Compound  Symmetry  Method  Result
Cu(BF4)2  C2/m  r2SCAN+rVV10  rate of change of the band gap with pressure 0.9 meV/GPa; calculated band-gap deformation potential dE_g/d ln V -0.01 eV; calculated direct-gap volume deformation potential a_V 0.04 eV; logarithmic volume derivative of the magnetic moment 0.01; bulk modulus of elasticity 14.1 GPa
C₁₂H₂₈O₄P₂PtS₄  P-1  r2SCAN+rVV10  elastic modulus c11 16.4 GPa; elastic modulus c12 4.6 GPa; elastic modulus c13 3.0 GPa; elastic modulus c22 17.9 GPa; elastic modulus c23 11.5 GPa; elastic modulus c33 17.4 GPa